Simulation summary

r2SCAN+rVV10 predicts that InGeF<sub>3</sub> (#4) has a formation energy from the elements of -2.05 eV atom⁻¹.
DFT-r2SCAN predicts that SnPd<sub>5</sub>Hf (#123) has a formation energy from the elements of -0.71 eV atom⁻¹.
DFT-r2SCAN gives Cu<sub>3</sub>Ca<sub>3</sub>Si (#12) a formation energy from the elements of -0.24 eV atom⁻¹.
r2SCAN+U+rVV10 gives FeAg<sub>2</sub>Br<sub>4</sub> (#121) a formation energy from the elements of -0.53 eV atom⁻¹.
r2SCAN+U gives Pu<sub>2</sub>Ag<sub>2</sub>O<sub>7</sub> (#12) a formation energy from the elements of -1.96 eV atom⁻¹.
r2SCAN+rVV10 gives Ce<sub>2</sub>PCl<sub>2</sub> (#164) a formation energy from the elements of -2.23 eV atom⁻¹.
DFT-r2SCAN gives ScMnGe (Pnma) a formation energy from the elements of -0.69 eV atom⁻¹.
Experiment gives Mn (β, P4332) a formation enthalpy of 2 kJ/mol (298 K). DFT-r2SCAN predicts that Mn (#63) has a formation energy from the elements of 0.00 eV atom⁻¹.
DFT-r2SCAN predicts that Ti<sub>4</sub>N<sub>3</sub>S (#194) has a formation energy from the elements of -1.82 eV atom⁻¹.
DFT-r2SCAN predicts that InAu<sub>2</sub>Sc (#123) has a formation energy from the elements of -0.62 eV atom⁻¹.
r2SCAN+rVV10 gives C<sub>15</sub>H<sub>11</sub>ClO (#2) a formation energy from the elements of -0.06 eV atom⁻¹.
r2SCAN+rVV10 predicts that C<sub>6</sub>H<sub>6</sub>CrN<sub>4</sub>S<sub>2</sub> (#19) has a formation energy from the elements of -0.05 eV atom⁻¹.
DFT-r2SCAN gives Zn<sub>2</sub>AuAg<sub>8</sub> (#12) a formation energy from the elements of -0.04 eV atom⁻¹.
DFT-r2SCAN predicts that Rh<sub>14</sub>MnNb (#123) has a formation energy from the elements of -0.18 eV atom⁻¹.
DFT-r2SCAN gives Ag<sub>2</sub>Mg<sub>5</sub>La<sub>3</sub> (#127) a formation energy from the elements of -0.20 eV atom⁻¹.
DFT-r2SCAN gives Ni<sub>10</sub>ZrMg (#47) a formation energy from the elements of -0.13 eV atom⁻¹.
r2SCAN+U+rVV10 predicts that CrCs<sub>2</sub>Cl<sub>5</sub> (#123) has a formation energy from the elements of -1.90 eV atom⁻¹.
r2SCAN+rVV10 predicts that C<sub>6</sub>H<sub>16</sub>Cl<sub>2</sub>N<sub>2</sub> (#14) has a formation energy from the elements of -0.36 eV atom⁻¹.
DFT-r2SCAN predicts that AgTeF<sub>5</sub> (#15) has a formation energy from the elements of -1.79 eV atom⁻¹.
DFT-r2SCAN gives Sr2Ca5Ag2 (Cmce) a formation energy from the elements of -0.13 eV atom⁻¹.
DFT-r2SCAN gives Au<sub>11</sub>PdCa (#12) a formation energy from the elements of -0.21 eV atom⁻¹.
Measurements on Tl3Tb (Pm-3m) find a formation enthalpy of -34.08 kcal/mol (AuCu3 type, 298 K, DTA). DFT-r2SCAN gives AuCu3-type Tl<sub>3</sub>Tb a formation energy from the elements of -0.32 eV atom⁻¹.
DFT-r2SCAN gives Au<sub>7</sub>Ag<sub>4</sub>Ge (#2) a formation energy from the elements of 0.01 eV atom⁻¹.
DFT-r2SCAN predicts that BiTmSr<sub>2</sub>O<sub>6</sub> (#148) has a formation energy from the elements of -2.70 eV atom⁻¹.